At the PBE level, Al2Ba in I41/amd shows a theoretical density of 3.45 g/cc, an energy relative to the most stable decomposition products of 99 meV per atom, a cohesive energy of 3.07 eV atom⁻¹ and a DOS at E_F of 1.29 per eV per atom. According to r2SCAN+rVV10, LuYN2 in P4/mmm has a theoretical density of 8.73 g/cc, an energy relative to the most stable decomposition products of 18 meV per atom and a cohesive energy of 6.71 eV atom⁻¹. At the r2SCAN level, half-Heusler BiMgNi shows a theoretical density of 8.14 g/cc, an energy relative to the most stable decomposition products of -22 meV per atom, a cohesive energy of 3.09 eV atom⁻¹ and a DOS at E_F of 0.48 per eV per atom. At the r2SCAN+rVV10 level, MgS5V4 in P-1 shows a theoretical density of 3.96 g/cc, an energy relative to the most stable decomposition products of 109 meV per atom and a cohesive energy of 4.99 eV atom⁻¹. At the r2SCAN level, Li3AsF6 in P-1 shows a theoretical density of 3.08 g/cc and a cohesive energy of 4.06 eV atom⁻¹. According to PBE, B4IrTa3 in Pmmm (spin polarization neglected) has a theoretical density of 14.69 g/cc, a cohesive energy of 7.78 eV atom⁻¹ and a DOS at E_F of 0.51 per eV per atom. At the r2SCAN+rVV10 level, KNiSb in P63/mmc shows a theoretical density of 4.40 g/cc, an energy relative to the most stable decomposition products of 247 meV per atom, a cohesive energy of 3.01 eV atom⁻¹ and a DOS at E_F of 0.92 per eV per atom. According to r2SCAN, LaBeSi in P63/mmc has a theoretical density of 4.75 g/cc, a cohesive energy of 4.75 eV atom⁻¹ and a DOS at E_F of 0.471 per eV per atom. According to r2SCAN, RbCd(NO2)3 in R3 has a theoretical density of 3.62 g/cc, an energy relative to the most stable decomposition products of 98 meV per atom and a cohesive energy of 3.73 eV atom⁻¹. According to r2SCAN, Hf2PdSb3 in P-4m2 has a theoretical density of 10.37 g/cc, a cohesive energy of 4.61 eV atom⁻¹ and a DOS at E_F of 0.45 per eV per atom. According to r2SCAN, Cs2F6ScTl in Fm-3m has a theoretical density of 5.08 g/cc, an energy relative to the most stable decomposition products of -5 meV per atom and a cohesive energy of 4.62 eV atom⁻¹. At the r2SCAN level, Fe4Mo2O13 in P-1 shows a theoretical density of 4.18 g/cc and a cohesive energy of 5.23 eV atom⁻¹.